- anion fragmentation (Nb(OH)4⁻ → Nb(OH)3 + OH⁻, gas phase): ωB97M-V//ωB97X-D3(BJ) (remark: not checked against measurements; a ground state's spin is unsure) ΔE of dissociation at 0 K 3.16 eV
- NiCl<sub>2</sub>(10-14), reaction Ni(acac)* + Cl* + Hacac(g) → Ni(acac)2* + HCl(g) at a top Ni atom (originally bonded to 5 Cl), 1.44 nm² cell: RPBE//r2SCAN+rVV10 (remark: not checked against measurements; its electronic state is in doubt) ligand uptake energy (negative = exothermic) 1.37 eV
- Si, Ga<sub>Si</sub>–Al<sub>Si</sub> complex, in its lowest form at each charge: r2SCAN meta-GGA (remark: the pair may not be bound) ε(-2/-1) − E<sub>v</sub> 0.73 eV, pressure coefficient of the energy separation from the VBM up to the (-1/-2) level -4 meV/GPa, shift per unit pressure of the (-1/-2) trap depth measured from the conduction band edge, E<sub>C</sub> − E<sub>T</sub> -14 meV/GPa
- the reaction Al(acac)Cl* → Al(acac)* + Cl* on Al-terminated θ-CuAl2(001), acac: acetylacetonate: RPBE//rev-vdW-DF2 (remark: the surface itself rearranges) intrinsic activation energy of the surface step, from the adsorbed reactant 0.91 eV
- monoclinic HfO2 (P21/c), W on Hf's site, charge -1, spin 3/2, about C1 symmetry, nucleus: Hf with 7 O at 2.02 to 2.26 Å, 3.35 Å from the atom with the most spin: r2SCAN on HSE06 geometries ∫(ρ↑ − ρ↓) dV over the atom's Voronoi cell 0.017 electrons
- oxygen interstitial defect in a-In-Ga-O, In/Ga = 2/1, at a site where it rests at charge 0 as a peroxide ion, with O bonded to In at 2.26 Å, In at 2.35 Å, and O bonded to Ga at 1.93 Å, In at 2.21 Å, In at 2.40 Å, Fermi level at the conduction band minimum, against ½O2: HSE06 hybrid DFT (remark: a learned potential made the glass; not checked against measurements, and a related check on crystals missed; a single hole may be bound too weakly; one site in one model) ΔE<sub>f</sub> (charge -1) 0.20 eV
- reaction Ir(cod)(Cp)* + O* → Ir(cyclo[CCHCHCHCH])(cod)* + OH* on Ir(211), cod: 1,5-cyclooctadiene: harmonic transition-state theory on optB88-vdW//rev-vdW-DF2 (remark: the same calculation in rev-vdW-DF2 missed its lab check on barriers) log₁₀(k<sub>1</sub>/s⁻¹), forward step, per site with θ = 1 for each adsorbed reactant, T = 200 °C -0.1, log₁₀(k<sub>1</sub>/s⁻¹), forward step, per site with θ = 1 for each adsorbed reactant, T = 300 °C 2.2, log₁₀(k<sub>1</sub>/s⁻¹), forward step, per site with θ = 1 for each adsorbed reactant, T = 400 °C 3.8, log10 of the reverse reaction rate per site in s⁻¹ at unit coverages and 300 °C -22.0
- 3C-SiC (F-43m), Mn on C's site, charge +2, 3 unpaired electrons, Mn relaxed off the site, like an interstitial beside a vacancy: HSE06 hybrid DFT (remark: from a small supercell, whose images affect the defect strongly) on-site force constant of Mn along the softest direction 15.0 eV/Å², on-site IFC of Mn (intermediate axis) 24.7 eV/Å², on-site IFC of Mn (stiffest axis) 24.7 eV/Å²